1. WO3 (R-3c), in the TeO3 lattice: DFT (PBEsol) shear modulus (Hill average) 84.84 GPa, Young's modulus (Hill average) 186.9 GPa, elastic constant C11 183.9 GPa, elastic constant C12 -49.26 GPa, elastic constant C13 63.25 GPa, elastic constant C33 279.9 GPa
2. Au6InSb (I4/mmm): WC bulk modulus 136 GPa
3. BaSrScHfO6 (F-43m): SevenNet-0 (machine-learned potential) lowest optical phonon at the zone centre (negative if imaginary) -112.7 cm⁻¹
4. CuCoSnS4 (Imma): DFT (PBEsol) lowest optical phonon at the zone centre (negative if imaginary) 72.17 cm⁻¹
5. BaVCl6 (R-3), up-up-down magnetic order: TASK magnetic moment 0.04 μB per atom
6. Ag3Mn3VSe8 (R-3m): DFT-LDA (remark: doubtful: it includes the strain energy of another functional's geometry) formation energy -0.20 eV per atom
7. rhombohedral LaGaO3 (R-3c): HSE06 hybrid DFT (remark: doubtful) hole mass (harmonic mean over directions) 1.250 m_e
8. Al2GeO2 (I4/mmm): AM05 density of states within about 0.2 eV of the Fermi level 0.283 states/eV per atom
9. Pb3O4 (Pbam), P = 6 GPa: DFT (PBEsol) electron effective mass 0.54 electron masses
10. Mg3SnSe2Te2 (R3m), (11-20) in-plane biaxial strain of +2.4%, no out-of-plane cell relaxation: r2SCAN meta-GGA hole mass (harmonic mean over directions) 0.514 m_e, energy relative to the unstrained cell 10.51 meV/atom, mean in-plane stress, positive in tension 2.550 GPa
11. YFeCd5 (P4/mmm), (110) in-plane biaxial strain of +1.6%, no out-of-plane cell relaxation: MACE-MPA-0 (machine-learned potential) (remark: not the ground state) energy relative to the unstrained cell 4.294 meV/atom, mean in-plane stress, positive in tension 1.797 GPa
12. Hg2Zn5Se7 (I-4m2): DFT (PBEsol) bulk modulus 61 GPa
13. Rb2PdH6 (Fm-3m), -0.5% isotropic strain within the (001) plane: vdW-DF-C09 calculated band gap 3.75 eV
14. Heusler VFe2Al, -0.5% isotropic strain within the (001) plane: r2SCAN meta-GGA lowest optical phonon at the zone centre (negative if imaginary) 257.0 cm⁻¹
15. MoCo4Al5 (P4/mmm), -3% isotropic strain within the (100) plane: DFT (PBEsol) energy relative to the unstrained cell 14.95 meV/atom, mean in-plane stress, positive in tension -6.389 GPa
16. Li3CuF6 (R3): r2SCAN meta-GGA (remark: doubtful) electron effective mass 6.18 electron masses